First-principles data

## kotulskite (palladium monotelluride)
optB88-vdW results
lowest optical phonon at the zone centre (negative if imaginary): 70.26 cm⁻¹

## LaYTa2O8 in P2
SCAN+rVV10 results
median energy of the optical transitions: 9.062 eV